DFT results

crystal; case; method; remark; initial-state O 1s binding-energy shift (relative to its element's mean in the defect-free film) [eV]; initial-state O 1s binding-energy shift (relative to the same atom without the defect) [eV]
low-density amorphous InGaZnO4 (5.24 g/cm³); "O atom (bonded to 1 In and 2 Zn; to 1 In and 3 Zn without the defect; 3.65 Å from the defect) at interstitial H (charge +1; as a hydroxyl; nearest metals Zn at 2.7 Å, Zn at 2.7 Å, Zn at 2.7 Å, Zn at 3.5 Å and In at 3.8 Å)"; r2SCAN; "not checked against measurements; a learned potential made the glass; without the cell's charged background, about 0.2 eV higher per unit of positive charge; with the core hole its sign may differ"; -0.38; -0.28